Simulation summary

r2SCAN run on ScIn2Al3N6 (Cm), point defect Al_In^{0} (site 1 of 2), 36-atom supercell finished: mean radial displacement of the defect's first coordination shell (positive outward) = -0.206 Å, maximum change in position of a host atom = 0.218 Å
HSE06 run on SrNiCu2 (R-3m) (remark: doubtful: it includes the strain energy of another functional's geometry) finished: formation energy per atom = 0.0 eV per atom
r2SCAN run on TaRuCu2 (I4/mmm) finished: N(E) within ~0.2 eV of EF = 0.389 states/eV per atom, average vF = 4.453 10⁵ m/s
LDA (VWN) run on Pd12InSb3 (P4/mmm) finished: N(E) within ~0.4 eV of EF = 0.480 states/eV per atom
HSE06+D3 run on CaPS3 (R-3), sheet, 2 layers finished: CBM depth below vacuum = 3.6 eV
vdW-DF3-opt1 run on Ru5PdGa6 (Immm) finished: calculated band-gap energy = 0.0 eV
PBEsol run on Cd4SnGe3As8 (I-4m2) finished: calculated band-gap energy = 0.0 eV
v2-sregTM run on GdSn2 (Cmcm), (010) surface, 8.1 Å thick film finished: magnetic moment = 2.4 Bohr magnetons per atom
PBEsol run on Zr2WTi2C5 (R3m) finished: N(E) within ~0.4 eV of EF = 0.264 states/eV per atom
PBEsol run on CaNi2In2 (C2/m), (010) surface, 9.9 Å thick film finished: work function φ = 3.9 eV
r2SCAN run on SnTaO3 (C2), (100) surface, 5.2 Å thick film finished: IP = 5.7 eV
PET-OMat-S (machine-learned potential) run on KGaSe2 (C2/c), (001) surface, 5.4 Å thick film finished: specific surface energy = 0.2 J/m²
rev-vdW-DF2 run on ZrS2IBr (P-1) finished: wavenumber of the lowest-lying optical phonon at the Brillouin zone centre (negative if imaginary) = 53.98 1/cm
r²SCAN+D3(BJ)-ATM run on Zn2GeSi2O8 (C2/m) (remark: doubtful: it includes the strain energy of another functional's geometry) finished: formation energy per atom = -2.2 eV per atom
LDA run on Ni5GeSi (P4/mmm), Zn substituting for Ge, 1 in 4 finished: N(E) within ~0.4 eV of EF = 0.800 states/eV per atom
r²SCAN+rVV10 run on HfNb2TiO8 (Imm2) finished: atomic volume = 12 A^3/atom
r²SCAN+D3(BJ)+SOC run on Ta2WMo2Si3 (C2/c), point defect Va_Si^{0} (next to 4 Mo, 2 Si and 4 Ta), 32 atoms per supercell, pure elements as reference (remark: doubtful: it includes the strain energy of another functional's geometry) finished: ΔEf = 3.0 eV
HSE06 run on V6RhCu (Pm-3), neutral Cu vacancy, 32-atom cell finished: N(E) within ~0.4 eV of EF = 0.720 states/eV per atom
PBEsol run on MoWCl6Br2 (Imm2) (remark: doubtful: it includes the strain energy of another functional's geometry) finished: enthalpy of mixing ΔH_mix from the Immm end members WCl3Br and MoCl3Br = -6.392 meV per atom
PBEsol run on WFePt2 (I4/mmm) finished: C12 = 263.7 GPa, C13 = 207.9 GPa, C33 = 466.0 GPa, C44 = 176.6 GPa, maximum local spin moment = 2.198 μB, Poisson's ratio (Voigt–Reuss–Hill average) = 0.289
r2SCAN run on CoNi2Zn (I4/mmm), point defect Va_Ni^{0}, 32-atom supercell finished: N(E) within ~0.4 eV of EF = 0.752 states/eV per atom, near-EF spin polarization = -60.24 %, net spin magnetisation per cell = 21.3 μB, maximum local spin moment = 1.921 μB
PET-OMAD-S (machine-learned potential) run on Sr4Mg4GaSiSn2 (Pm) finished: atomic volume = 28 A^3/atom
r²SCAN+D3(BJ) run on 6R-tantalum(IV) selenide (R3m), point defect Pt_Ta (site 1 of 2), site fraction 1/8 finished: length of lattice vector a = 3.477 Å, c-axis lattice parameter = 37.69 Å, average distance from the dopant site to its 6 nearest neighbors = 2.580 Å, volumetric strain based on volume per atom = 0.113 %
HSE06 run on Ba6Pd2Zn (P-31m), (11-20) surface, 15.7 Å thick film finished: N(E) within ~0.2 eV of EF = 0.584 states/eV per atom
r²SCAN+rVV10 run on CrAu2 (I4/mmm) finished: N(E) within ~0.4 eV of EF = 0.495 states/eV per atom, maximum local spin moment = 3.784 μB
HSE06 run on Ca2NiC2 (P-3m1), (010) surface, 6.6 Å thick film finished: N(E) within ~0.2 eV of EF = 0.339 states/eV per atom
r2SCAN run on TiV2Mo (F-43m), (110) surface, 4.3 Å film finished: work function φ = 4.5 eV
r²SCAN+rVV10 run on ScGa2AlN4 (Amm2), point defect P_N (next to 1 Al, 2 Ga and 1 Sc), site fraction 1/16 finished: substitutional energy = 2.6 eV
CAM-B3LYP run on ZnWO4 (P2/c), Co substituting for Zn, 1 in 8 finished: calculated largest Eg near the Fermi energy = 7.046 eV, calculated HOMO-LUMO gap = 7.046 eV, net spin magnetisation per cell = 3 μB, maximum local spin moment = 2.705 μB
LDA run on Sn6Si5C (Cm), point defect P_Si (site 5 of 5), site fraction 1/15 finished: N(E) within ~0.4 eV of EF = 0.186 states/eV per atom
WC run on CsMnVCl6 (P312), (11-20) surface, 12.6 Å thick film finished: work function φ = 5.3 eV
HSE06 run on Li3Tl (Fm-3m) finished: N(E) within ~0.4 eV of EF = 0.345 states/eV per atom